Simulation summary

Calculations on H interstitial near the m-HfO2(001)/a-SiO2 interface (1.6 Å into the amorphous SiO2 from interface 1, bonded to 1 O at charge +1, bonded to 1 Si at charge -1) with HSE06 hybrid DFT (remark: one site in one model; a metastable level; includes a wider rearrangement of the stack; the H stays a proton, with its electrons on the stack's own atoms; this method missed its lab check; includes rebonding) yield a vertical 0→-1 transition level above the VBM of monoclinic HfO2 of 5.94 eV, an E_rel (q: 0 → -1, after the vertical transition) of 2.77 eV, a vertical -1→0 transition level above the VBM of monoclinic HfO2 of 0.40 eV, an E_rel (q: -1 → 0, after the vertical transition) of 2.77 eV and an offset ΔQ of the potential energy minima in the configuration coordinate diagram, 0/-1 of 4.2 amu^½ Å.